| crystal | symmetry | observed | theory | remark | formation energy [eV atom⁻¹] |
|---|---|---|---|---|---|
| hexagonal Sc2Se | P63mc | - | r2SCAN+D3(BJ)-ATM | - | -1.17 |
| thortveitite-type In2Ge2O7 | - | - | LDA | - | -1.90 |
| monoclinic Mg2CdZnSe3S | Cm | - | r2SCAN | - | -1.16 |
| cubic OsPdP | F-43m | - | RPA@r2SCAN | - | -0.13 |
| tetragonal CdPbS2 | P4/mmm | - | MS-PBEl | - | -0.38 |
| Cd8S3SeTe4 | P3m1 | - | LDA | doubtful: it includes the strain energy of another functional's geometry | -0.45 |
| tetragonal Au3AgZn2 | P4/mmm | - | HSE06 | doubtful: it relaxed to a cell whose proportions differ from the given one's by over 8% | -0.20 |
| Cu2AlBSe4 | I-4 | - | r2SCAN+D4 | - | -0.45 |
| orthorhombic Mg2PSb3 | Cmc21 | - | HSE06 | - | -0.08 |
| B3Al2As4Sb | R3m | - | HSE06 | - | -0.04 |
| hexagonal Ti3Al | P63/mmc | formation enthalpy = -101.2 kJ/mol (from fcc Al and alpha-Ti) | LDA | - | -0.30 |
| orthorhombic Mo2AsP | Pmn21 | - | HSE06 | - | -0.47 |